When gaseous Mg(SMe)2 (name: bis(methanethiolato)magnesium) is calculated with binary-encounter-Bethe (BEB) theory on G0W0 levels//ωB97X-D3(BJ) (remark: not checked against measurements), the Maxwellian electron-impact ionization rate coefficient at Te = 2 eV is 1e-15 m³/s, the Maxwellian electron-impact ionization rate coefficient at Te = 3 eV is 6.7e-15 m³/s, the Maxwellian electron-impact ionization rate coefficient at Te = 5 eV is 3.6e-14 m³/s and the Maxwellian electron-impact ionization rate coefficient at Te = 10 eV is 1.5e-13 m³/s. When gaseous SeBr3 (name: selenium tribromide) is calculated with binary-encounter-Bethe (BEB) theory on G0W0 levels//ωB97X-D3(BJ) (remark: not checked against measurements), the Maxwellian electron-impact ionization rate coefficient at Te = 2 eV is 6.8e-16 m³/s, the Maxwellian electron-impact ionization rate coefficient at Te = 3 eV is 5.3e-15 m³/s, the Maxwellian electron-impact ionization rate coefficient at Te = 5 eV is 3.2e-14 m³/s and the Maxwellian electron-impact ionization rate coefficient at Te = 10 eV is 1.5e-13 m³/s. When gaseous XeF4 (name: xenon tetrafluoride) is calculated with binary-encounter-Bethe (BEB) theory on Hartree-Fock orbitals with an ωB97M-V threshold (remark: not checked against measurements), the Maxwellian electron-impact ionization rate coefficient at Te = 2 eV is 1.9e-17 m³/s and the Maxwellian electron-impact ionization rate coefficient at Te = 3 eV is 2.9e-16 m³/s. When gaseous C2F (name: fluoroethynyl radical) is calculated with binary-encounter-Bethe (BEB) theory on G0W0 levels//ωB97X-D3(BJ) (remark: not checked against measurements), the Maxwellian electron-impact ionization rate coefficient at Te = 2 eV is 6.8e-17 m³/s, the Maxwellian electron-impact ionization rate coefficient at Te = 3 eV is 6.7e-16 m³/s, the Maxwellian electron-impact ionization rate coefficient at Te = 5 eV is 4.9e-15 m³/s and the Maxwellian electron-impact ionization rate coefficient at Te = 10 eV is 2.8e-14 m³/s. When gaseous IrCp(C2H4)(CO) (name: carbonyl(cyclopentadienyl)(ethylene)iridium) is calculated with binary-encounter-Bethe (BEB) theory on G0W0 levels//ωB97X-D3(BJ) (remark: not checked against measurements), the Maxwellian electron-impact ionization rate coefficient at Te = 2 eV is 1.5e-15 m³/s, the Maxwellian electron-impact ionization rate coefficient at Te = 3 eV is 8.9e-15 m³/s, the Maxwellian electron-impact ionization rate coefficient at Te = 5 eV is 4.7e-14 m³/s and the Maxwellian electron-impact ionization rate coefficient at Te = 10 eV is 2.1e-13 m³/s. When gaseous NbF4(NHMe) (name: tetrafluoro(methylamido)niobium) is calculated with binary-encounter-Bethe (BEB) theory on G0W0 levels//ωB97X-D3(BJ) (remark: not checked against measurements), the Maxwellian electron-impact ionization rate coefficient at Te = 2 eV is 1e-16 m³/s, the Maxwellian electron-impact ionization rate coefficient at Te = 3 eV is 1.2e-15 m³/s, the Maxwellian electron-impact ionization rate coefficient at Te = 5 eV is 1e-14 m³/s and the Maxwellian electron-impact ionization rate coefficient at Te = 10 eV is 6.9e-14 m³/s. When gaseous Mo(C6H6) (name: (benzene)molybdenum) is calculated with binary-encounter-Bethe (BEB) theory on G0W0 levels//ωB97X-D3(BJ) (remark: not checked against measurements), the Maxwellian electron-impact ionization rate coefficient at Te = 2 eV is 4.3e-15 m³/s, the Maxwellian electron-impact ionization rate coefficient at Te = 3 eV is 1.8e-14 m³/s, the Maxwellian electron-impact ionization rate coefficient at Te = 5 eV is 6.7e-14 m³/s and the Maxwellian electron-impact ionization rate coefficient at Te = 10 eV is 2.4e-13 m³/s. We ran binary-encounter-Bethe (BEB) theory on G0W0 levels//ωB97X-D3(BJ) on gaseous InCl2(OPh) (name: dichloro(phenoxo)indium) (remark: not checked against measurements) and found that its Maxwellian electron-impact ionization rate coefficient at Te = 2 eV is 7.3e-16 m³/s, its Maxwellian electron-impact ionization rate coefficient at Te = 3 eV is 5.6e-15 m³/s, its Maxwellian electron-impact ionization rate coefficient at Te = 5 eV is 3.5e-14 m³/s and its Maxwellian electron-impact ionization rate coefficient at Te = 10 eV is 1.8e-13 m³/s. When gaseous RuOCl4 (name: tetrachlorooxoruthenium) is calculated with binary-encounter-Bethe (BEB) theory on G0W0 levels//ωB97X-D3(BJ) (remark: not checked against measurements), the Maxwellian electron-impact ionization rate coefficient at Te = 2 eV is 3.5e-16 m³/s, the Maxwellian electron-impact ionization rate coefficient at Te = 3 eV is 3.4e-15 m³/s, the Maxwellian electron-impact ionization rate coefficient at Te = 5 eV is 2.5e-14 m³/s and the Maxwellian electron-impact ionization rate coefficient at Te = 10 eV is 1.4e-13 m³/s. We ran binary-encounter-Bethe (BEB) theory on G0W0 levels//ωB97X-D3(BJ) on gaseous Ir(NH2)2 (name: diamidoiridium) (remark: not checked against measurements) and found that its Maxwellian electron-impact ionization rate coefficient at Te = 2 eV is 9e-16 m³/s, its Maxwellian electron-impact ionization rate coefficient at Te = 3 eV is 5.4e-15 m³/s, its Maxwellian electron-impact ionization rate coefficient at Te = 5 eV is 2.7e-14 m³/s and its Maxwellian electron-impact ionization rate coefficient at Te = 10 eV is 1.1e-13 m³/s. We ran binary-encounter-Bethe (BEB) theory on G0W0 levels//ωB97X-D3(BJ) on gaseous SiOBr (name: bromooxosilicon) (remark: not checked against measurements) and found that its Maxwellian electron-impact ionization rate coefficient at Te = 2 eV is 1.8e-16 m³/s, its Maxwellian electron-impact ionization rate coefficient at Te = 3 eV is 1.7e-15 m³/s, its Maxwellian electron-impact ionization rate coefficient at Te = 5 eV is 1.2e-14 m³/s and its Maxwellian electron-impact ionization rate coefficient at Te = 10 eV is 6.1e-14 m³/s. We ran binary-encounter-Bethe (BEB) theory on G0W0 levels//ωB97X-D3(BJ) on gaseous IBr (name: iodine monobromide) (remark: not checked against measurements) and found that its Maxwellian electron-impact ionization rate coefficient at Te = 2 eV is 4.2e-16 m³/s, its Maxwellian electron-impact ionization rate coefficient at Te = 3 eV is 3.2e-15 m³/s, its Maxwellian electron-impact ionization rate coefficient at Te = 5 eV is 1.9e-14 m³/s and its Maxwellian electron-impact ionization rate coefficient at Te = 10 eV is 8.4e-14 m³/s. We ran binary-encounter-Bethe (BEB) theory on G0W0 levels//ωB97X-D3(BJ) on gaseous NiCp(allyl) (name: (allyl)(cyclopentadienyl)nickel) (remark: not checked against measurements) and found that its Maxwellian electron-impact ionization rate coefficient at Te = 2 eV is 1.2e-15 m³/s, its Maxwellian electron-impact ionization rate coefficient at Te = 3 eV is 7e-15 m³/s, its Maxwellian electron-impact ionization rate coefficient at Te = 5 eV is 3.7e-14 m³/s and its Maxwellian electron-impact ionization rate coefficient at Te = 10 eV is 1.7e-13 m³/s. We ran binary-encounter-Bethe (BEB) theory on G0W0 levels//ωB97X-D3(BJ) on gaseous TiPhCl3 (name: trichloro(phenyl)titanium) (remark: not checked against measurements) and found that its Maxwellian electron-impact ionization rate coefficient at Te = 2 eV is 6.5e-16 m³/s, its Maxwellian electron-impact ionization rate coefficient at Te = 3 eV is 5.6e-15 m³/s, its Maxwellian electron-impact ionization rate coefficient at Te = 5 eV is 3.7e-14 m³/s and its Maxwellian electron-impact ionization rate coefficient at Te = 10 eV is 1.9e-13 m³/s. We ran binary-encounter-Bethe (BEB) theory on G0W0 levels//ωB97X-D3(BJ) on gaseous TaCl4(acac) (name: (acetylacetonato)tetrachlorotantalum) (remark: not checked against measurements) and found that its Maxwellian electron-impact ionization rate coefficient at Te = 2 eV is 6.9e-16 m³/s, its Maxwellian electron-impact ionization rate coefficient at Te = 3 eV is 6.2e-15 m³/s, its Maxwellian electron-impact ionization rate coefficient at Te = 5 eV is 4.3e-14 m³/s and its Maxwellian electron-impact ionization rate coefficient at Te = 10 eV is 2.3e-13 m³/s. When gaseous C2F3I (name: trifluoroiodoethylene) is calculated with binary-encounter-Bethe (BEB) theory on G0W0 levels//ωB97X-D3(BJ) (remark: not checked against measurements), the Maxwellian electron-impact ionization rate coefficient at Te = 2 eV is 2.8e-16 m³/s, the Maxwellian electron-impact ionization rate coefficient at Te = 3 eV is 2.2e-15 m³/s, the Maxwellian electron-impact ionization rate coefficient at Te = 5 eV is 1.4e-14 m³/s and the Maxwellian electron-impact ionization rate coefficient at Te = 10 eV is 7.2e-14 m³/s.